Computed values

HSE06 run on CaMgZn2Al2 (P-3m1), neutral Ca_{Mg} defect, 36-atom cell finished: mean density of states in a window of roughly ±0.4 eV centred on EF = 0.317 states/eV per atom
PBEsol run on ordered Ta0.5Nb0.5FeCoGa (P-4m2) finished: mean density of states in a window of roughly ±0.4 eV centred on EF = 0.632 states/eV per atom, near-EF spin polarization = 49.95 %, highest spin moment of any atom = 0.566 μ_B, MAE per atom (> 0 for easy axis) = 0.000 meV per atom, E_MCA/V (easy axis positive) = -0.003 MJ/m³, orbital part of the moment on the most strongly magnetic element = 0.000 μ_B